Relaxed structures from a DFT study of the gas-phase protolysis Rh(CH2CHCHCH2)Cp + CH3C(O)OH → Rh(CH2CHCHCH2)(CH3C(O)O) + CpH

They can include metastable forms and fragments. Learned potentials proposed many of the starting structures.

A free molecule (6 C, 9 H, 2 O and 1 Rh atoms, singlet), relaxed in ωB97X-D3(BJ):
18
pbc="F F F"
Rh 0.051 0.367 -0.008
C 0.712 1.641 -1.534
H 1.795 1.739 -1.405
H 0.39 1.417 -2.556
C -0.206 2.307 -0.691
H -1.195 2.61 -1.048
C 0.046 2.305 0.728
H -0.759 2.609 1.404
C 1.197 1.637 1.201
H 2.17 1.735 0.707
H 1.247 1.409 2.27
C -0.964 -3.469 0.165
H -0.742 -3.988 -0.777
H -2.055 -3.483 0.318
H -0.487 -3.975 1.015
C -0.519 -2.036 0.09
O -0.527 -1.411 -1.018
O -0.153 -1.412 1.137

The reactants' complex (11 C, 15 H, 2 O and 1 Rh atoms, singlet), relaxed in ωB97X-D3(BJ):
29
pbc="F F F"
Rh -0.489 0.656 0.949
C -1.398 1.223 -0.885
H -2.303 0.689 -1.189
H -0.657 1.332 -1.684
C -1.546 2.248 0.102
H -2.519 2.538 0.51
C -0.345 2.729 0.713
H -0.401 3.389 1.583
C 0.88 2.13 0.274
H 1.088 2.021 -0.795
H 1.771 2.322 0.88
C -1.721 -0.754 2.184
H -2.808 -0.719 2.256
C -0.971 -1.474 1.194
H -1.372 -2.073 0.378
C 0.416 -1.284 1.458
H 1.239 -1.748 0.918
C 0.518 -0.405 2.591
H 1.446 -0.061 3.047
C -0.8 -0.116 3.06
H -1.051 0.512 3.914
C 1.781 -2.03 -3.472
H 2.86 -1.985 -3.261
H 1.505 -3.034 -3.816
H 1.568 -1.291 -4.258
C 1.004 -1.683 -2.227
O 0.183 -2.399 -1.701
O 1.334 -0.467 -1.759
H 0.788 -0.265 -0.962
